Within r2SCAN, LaVN2 (space group P3_121) is found to have a calculated band gap of 0.0 eV. In3PSb2 (space group P-3m1) was studied in HSE06, where its calculated band gap equals 0.0 eV. Within HSE06, the (10-10) SrThCl6 surface (space group R-3) (thickness t = 5.9 Å) is found to have a calculated band gap of 5.6 eV. Within r2SCAN, the (100) surface of Ag2SiSe3 (space group Cmc21) (12.0 Å film) is found to have a calculated band gap of 1.6 eV. the (100) PtPb2 surface (space group I4/mcm) (thickness t = 10.5 Å) was studied in HSE06, where its calculated band gap equals 0.0 eV. ordered Ga0.4Al0.6P (space group Cm) was studied in HSE06, where its calculated band gap equals 2.3 eV. the (11-20) Sr2FeAuO6 surface (space group R-3) (thickness t = 8.4 Å) was studied in HSE06 (remark: not the ground state), where its calculated band gap equals 0.0 eV. Within r²SCAN+SOC, InPd2SbBi (space group C2/m) is found to have a calculated band gap of 0.0 eV. Within HSE06, SnCd3Se4 (space group I-42m) is found to have a calculated band gap of 1.6 eV. Within rMS-RPBEl, RbFeO6I (space group P312) is found to have a calculated band gap of 0.9 eV. Ba3BiAsS8 (space group P3m1) was studied in sX-LDA, where its calculated band gap equals 1.0 eV. the (11-20) ordered Mg0.2Cd0.8S surface (space group R3m) (thickness t = 8.2 Å) was studied in HSE12s, where its calculated band gap equals 3.0 eV. Ta2W (space group P-3m1) was studied in HISS, where its calculated band gap equals 0.0 eV. In4NAs2Bi (space group Cm) was studied in PBEsol, where its calculated band gap equals 0.0 eV. the (11-20) YZrB4 surface (space group P6/mmm) (thickness t = 8.0 Å) was studied in HSEsol, where its calculated band gap equals 0.0 eV. Within HSE06, the (11-20) TiSiC2 surface (space group P3m1) (thickness t = 4.9 Å) is found to have a calculated band gap of 1.2 eV.